PBEsol gives a neutral vacancy on the vanadium sublattice in tetragonal V-Mo-Ru compound V₂MoRu in P4/mmm, No. 123 (relative to the pure elements, supercell of 32 atoms) a formation energy E_f of 3.3 eV. r2SCAN+rVV10 gives a neutral Ge vacancy (site 3 of 3) in HfMn6Ge6 in P6/mmm (39-atom cell, from the pure elements) (remark: doubtful: it includes the strain energy of another functional's geometry) a formation energy E_f of 2.4 eV. MS0 gives a neutral Te vacancy (site 2 of 3) in SnGe4S2Te3 in Cm (30-atom cell, from the pure elements) (remark: doubtful: it includes the strain energy of another functional's geometry) a formation energy E_f of 1.4 eV. PBEsol predicts that a neutral aluminum-on-molybdenum antisite (next to 9 Al and 3 Pt) in rhombohedral Mo-Pt-Al compound Mo₂PtAl₉ in R3, No. 146 (relative to the pure elements, supercell of 48 atoms) has a formation energy E_f of -0.7 eV.